Computed values

At the r2SCAN+rVV10 level, a cubic LuNiSb(110)/perovskite YScO3(100) junction shows a work of separation (WoS) of 1.40 J/m2, a minimum atom–atom distance between film and substrate of 2.01 angstrom and an interfacial dipole of 0.69 eV. At the r2SCAN+rVV10 level, Al(111)/NiGe(210) shows an interfacial separation of 1.74 angstrom. According to r2SCAN with HSE06 band edges, TiCu on top of N-terminated diamond(001) (remark: this method failed its lab check) has a Φ_Bn of 3.75 eV and a Φ_Bp of 1.54 eV. According to r2SCAN+rVV10, Tl(0001)/AlN(11−20) has an interfacial separation of 2.58 angstrom. At the r2SCAN+rVV10 with HSE06 band edges level, a L10 MnPt(001) contact to orthorhombic RuP2(101) (remark: this method failed a lab check: a barrier's change between two metals on one substrate) shows a Φ_Bn of 0.22 eV and a Φ_Bp of 0.83 eV. At the r2SCAN+rVV10 level, a hexagonal Tb(0001)/tetragonal K2PtCl4(111) junction shows a minimum atom–atom distance between film and substrate of 2.67 angstrom and an interfacial dipole of -0.49 eV. According to r2SCAN+rVV10, tetragonal Ga2AsP(112) [zincblende (110)] grown on tetragonal ZnGeP2(110), lattice match 3 (remark: not checked against measurements) has a valence band discontinuity ΔE_v (positive if higher in Ga2AsP) of 0.17 eV and a conduction band discontinuity ΔE_c (positive if higher in Ga2AsP) of 0.16 eV. According to r2SCAN+rVV10, a cubic YP(100)/monoclinic CuAl(001) junction has a work of separation (WoS) of 1.73 J/m2, a minimum atom–atom distance between film and substrate of 2.36 angstrom and a ΔΦ (YP relative to CuAl) of -0.46 eV. According to DFT (r2SCAN), Se_Si substitutional impurity at the TiSi(001)∥Si(111) interface (1.95×10¹⁴ per cm²) (remark: a lone dopant may differ; an idealized interface; this method failed its lab check) has an electron barrier height of 0.11 eV and a barrier height for hole injection from the contact of 0.66 eV. At the r2SCAN with HSE06 band edges level, ScNi2Ga on top of α-Ga2O3(0001) (remark: this method failed its lab check) shows a Φ_Bn of 0.52 eV and a Φ_Bp of 4.10 eV. According to r2SCAN+rVV10, LuCl(OH)2 in bilayer form (remark: this method failed a lab check: normal stiffness) has a normal interface stiffness (K_nn) of 166.1 GPa/nm. According to r2SCAN with HSE06 band edges, VPt3 on AlN(000-1) (remark: this method failed its lab check) has a Φ_Bn of 3.03 eV and a Φ_Bp of 2.58 eV. At the r2SCAN+rVV10 level, La(111)/MoO2(010) (remark: this method failed its lab check) shows an interfacial cleavage energy of 3.02 J/m2, a work of adhesion (limited to the metal's work of cohesion) of 1.70 J/m2 and a Young–Dupré contact angle of 0 deg. According to DFT (r2SCAN), BaSi6 on Si(001), with segregated Al has an interface energy per unit area of 0.26 J/m2. At the DFT (r2SCAN) level, Cd3Mg/a-ZrO2 (remark: a learned potential made the glass) shows a work function Φ of the detached electrode of 3.616 eV and a W_sep (unrelaxed) of 1.569 J/m2. According to dielectric-dependent PBE0, an a-Al0.6Mg0.4O1.3/4H-SiC stack (remark: a learned potential made the glass) has a theoretical E_g of the dielectric of 6.853 eV. According to r2SCAN+rVV10, a rhombohedral RbLaO2(10-14)/tetragonal CuAlS2(110) junction has a work of separation (WoS) of 0.97 J/m2, a minimum atom–atom distance between film and substrate of 1.72 angstrom and an interfacial dipole of -2.86 eV. At the r2SCAN+rVV10 level, Ni(001)/ZnO(10−10) (remark: this method failed a lab check: a work of adhesion's change between two substrates) shows an interfacial cleavage energy of 2.19 J/m2, a work of adhesion (limited to the metal's work of cohesion) of 2.19 J/m2 and a Young–Dupré contact angle of 104 deg. According to r2SCAN+rVV10, an orthorhombic HfTe5(010)/trigonal Te(10-10) junction (remark: this method failed a lab check: work of separation) has a work of separation (WoS) of 0.19 J/m2. At the r2SCAN+rVV10 with HSE06 band edges level, I-42d AgInS2(110) on F-43m CuBr(110) (remark: not checked against measurements) shows a valence band discontinuity ΔE_v (positive if higher in AgInS2) of -0.50 eV and a conduction band discontinuity ΔE_c (positive if higher in AgInS2) of -1.24 eV. According to r2SCAN with HSE06 band edges, Hf3Re/a-SiO2 (remark: a learned potential made the glass; doubtful) has a Φ_Bp of 5.637 eV. At the r2SCAN+rVV10 with HSE06 band edges level, P21212 Pd7Se4(100) on I-42m Cu2CdSnS4(103) (remark: this method failed a lab check: a barrier's change between two metals on one substrate) shows a Φ_Bn of 0.42 eV and a Φ_Bp of 0.65 eV. According to r2SCAN with hybrid band edges, an a-Si0.8Ga0.2O1.38N0.35/Ga2AsSb stack (remark: a learned potential made the glass; this method failed its lab check) has a conduction band discontinuity (barrier for electrons) of 2.849 eV and a valence band discontinuity (barrier for holes) of 3.535 eV. According to r2SCAN+rVV10, tetragonal AgInSe2(110) grown on cubic CuI(110) (remark: not checked against measurements) has a valence band discontinuity ΔE_v (positive if higher in AgInSe2) of -0.75 eV and a conduction band discontinuity ΔE_c (positive if higher in AgInSe2) of -1.94 eV. According to r2SCAN+rVV10, a tetragonal Ti3Ge(110)/delafossite PtCoO2(0001) junction has a work of separation (WoS) of 6.34 J/m2, a minimum atom–atom distance between film and substrate of 2.48 angstrom and a ΔΦ (Ti3Ge relative to PtCoO2) of -1.71 eV. At the r2SCAN+rVV10 level, Fddd TiSi2(111) on Fm-3m NiO(100) shows a minimum atom–atom distance between film and substrate of 1.77 angstrom and an interfacial dipole of 0.78 eV. According to r2SCAN+rVV10, a monoclinic Ba2Bi2O5(011)/cubic ScN(100) junction has a work of separation (WoS) of 0.87 J/m2, a minimum atom–atom distance between film and substrate of 2.08 angstrom and an interfacial dipole of -1.07 eV. According to DFT (r2SCAN), largely disordered CuY/a-HfSiO4, with 4.5 O/nm² at the interface (remark: a learned potential made the glass) has a work function Φ of the detached electrode of 2.998 eV. According to DFT (r2SCAN), NiGa on GaSb(001) has an interface energy per unit area of 0.80 J/m2. According to r2SCAN+rVV10, a tetragonal CoPt(100)/fcc Cu(100) junction has a work of separation (WoS) of 3.68 J/m2, a minimum atom–atom distance between film and substrate of 2.36 angstrom and a ΔΦ (CoPt relative to Cu) of 0.11 eV. At the dielectric-dependent PBE0 level, an a-B0.6Si0.4O1.24N0.31/4H-SiC stack (remark: a learned potential made the glass) shows a theoretical E_g of the dielectric of 8.256 eV. According to DFT (r2SCAN), the Se-for-As or Se-for-P substitution at the heterointerface of In0.5Ga0.5As on (001)-oriented InP (0.72×10¹⁴ per cm²) has an energy to transfer the dopant from the InP interior to the interface of -0.05 eV and an energy to transfer the dopant from the In0.5Ga0.5As interior to the interface of -0.01 eV.